Compound; Symmetry; Case; Method; Remark; Result
ordered Sn0.5Ge0.5Se; -; two-dimensional structure, +2.4% biaxial strain in its plane; DFT (PBE); -; "harmonic mean of the directional hole effective masses 0.345 m₀; total energy per atom referenced to zero strain 6.724 meV atom⁻¹; mean normal membrane stress (tension positive) 0.963 N/m"
TiSiC2; P3m1; +2.4% biaxial strain in the (0001) plane, other dimensions held; RPBE; -; "harmonic mean of the directional hole effective masses 0.457 m₀; total energy per atom referenced to zero strain 16.27 meV atom⁻¹; average in-plane stress (σ_xx + σ_yy)/2 (tensile > 0) 9.283 GPa"
monoclinic TiSiN2O; Cc, #9; -; DFT (PBEsol); doubtful; harmonic mean of the directional hole effective masses 2.179 m₀
trigonal ordered In0.75Ga0.25Se; P3m1, #156; -; PBE+D3(BJ); -; harmonic mean of the directional hole effective masses 0.118 m₀
Y2PbTiO6; R32; -; optB88-vdW; -; harmonic mean of the directional hole effective masses 4.029 m₀
orthorhombic Ge3HfO8; Immm, #71; +1.5% uniaxial strain along [010], other dimensions held; DFT (PBE); -; "harmonic mean of the directional hole effective masses 1.651 m₀; total energy per atom referenced to zero strain 2.693 meV atom⁻¹; uniaxial normal stress (compression negative) 5.285 GPa"
Ga3AlN4; Pm; +2.4% uniaxial strain along [010]; vdW-DF-C09; -; harmonic mean of the directional hole effective masses 0.575 m₀
monoclinic Na2CoGaO4; C2/m, #12; -; DFT (PBEsol); doubtful; harmonic mean of the directional hole effective masses 4.052 m₀
rhombohedral Al6MoO12; R-3, #148; -; SCAN; doubtful; harmonic mean of the directional hole effective masses 1.018 m₀
trigonal WMoS3Se; P3m1, #156; -; r2SCAN+D3(BJ)-ATM; -; harmonic mean of the directional hole effective masses 0.768 m₀
orthorhombic CaCdS2O8; Amm2, #38; +2.4% uniaxial strain along [100]; DFT-LDA; doubtful; harmonic mean of the directional hole effective masses 3.284 m₀
orthorhombic Pb4SSeTe2; Pmm2, #25; +0.8% biaxial strain in the (010) plane; r2SCAN meta-GGA; -; harmonic mean of the directional hole effective masses 0.130 m₀
orthorhombic LaYO3; Pnma; -; r2SCAN meta-GGA; doubtful; harmonic mean of the directional hole effective masses 1.793 m₀
ScIn2GaO6; R3; -; r2SCAN meta-GGA; doubtful; harmonic mean of the directional hole effective masses 1.932 m₀
tetragonal Ga2AlAs3; I-4m2, #119; -; DFT (PBEsol); -; "harmonic mean of the directional hole effective masses 0.169 m₀; isotropic shear modulus μ (Hill approximation) 41.60 GPa; Young's modulus (Voigt–Reuss–Hill average) 104.3 GPa; Poisson's ratio (Hill) 0.254; Vickers hardness (empirical model) 6.282 GPa"
La2Si3N4O3; P-421m; -; AM05; -; harmonic mean of the directional hole effective masses 1.473 m₀
trigonal Be2Cd2HgSe5; P3m1, #156; -; RPBE; doubtful: the gap is so narrow that the bands may be inverted; harmonic mean of the directional hole effective masses 0.167 m₀
GaS; -; sheet; GLLB-SC; -; harmonic mean of the directional hole effective masses 1.023 m₀
tetragonal Rb2CsScF6; I4/m, #87; -; DFT-LDA; doubtful; harmonic mean of the directional hole effective masses 3.393 m₀
orthorhombic Ba3Ti2O7; Fmm2, #42; +2% biaxial strain in the (001) plane; r2SCAN+rVV10; doubtful; harmonic mean of the directional hole effective masses 1.504 m₀
hexagonal SbI3 (antimony triiodide); P63, #173; -; r2SCAN+D3(BJ); -; harmonic mean of the directional hole effective masses 4.309 m₀
orthorhombic TlAlPAs; Pmm2, #25; -; PBEsol+D3; doubtful: the gap is so narrow that the bands may be inverted; harmonic mean of the directional hole effective masses 0.061 m₀
SnSiO4; Pc; -; DFT (PBEsol); doubtful; harmonic mean of the directional hole effective masses 5.378 m₀
In3TeSeS; Cm; at 3 GPa; TPSS; -; harmonic mean of the directional hole effective masses 0.227 m₀
trigonal Pb6SeTe5; P-3m1, #164; +2% uniaxial strain along [11-20]; DFT (PBEsol); -; "harmonic mean of the directional hole effective masses 0.104 m₀; total energy per atom referenced to zero strain 1.970 meV atom⁻¹; uniaxial normal stress (compression negative) 0.977 GPa"
rhombohedral LuGa2AlS6; R3, #146; -; optB88-vdW; -; harmonic mean of the directional hole effective masses 1.041 m₀
orthorhombic AlB5N6; Amm2, #38; at 6 GPa; LAK; doubtful; harmonic mean of the directional hole effective masses 1.139 m₀
orthorhombic AuSi2N3; Cmc21, #36; -; r2SCAN meta-GGA; doubtful; harmonic mean of the directional hole effective masses 1.516 m₀
monoclinic ordered Ge1.5Si1.5N4; Pm, #6; +2.25% biaxial strain in the (001) plane, other dimensions held; DFT (PBEsol); -; "harmonic mean of the directional hole effective masses 1.188 m₀; average in-plane stress (σ_xx + σ_yy)/2 (tensile > 0) 10.55 GPa"
trigonal WMoSeTe2S; P3m1, #156; +0.5% biaxial strain in the (0001) plane; rev-vdW-DF2; -; "harmonic mean of the directional hole effective masses 1.029 m₀; total energy per atom referenced to zero strain 0.595 meV atom⁻¹; average in-plane stress (σ_xx + σ_yy)/2 (tensile > 0) 0.955 GPa"
tetragonal Ga4NP3; P-4m2, #115; +2.25% shear strain between [100] and [001]; r2SCAN meta-GGA; -; "harmonic mean of the directional hole effective masses 0.231 m₀; total energy per atom referenced to zero strain 2.227 meV atom⁻¹; shearing stress 1.790 GPa"
monoclinic ScIn2BN4; C2/m, #12; -; revTPSS; doubtful: the gap is so narrow that the bands may be inverted; harmonic mean of the directional hole effective masses 0.673 m₀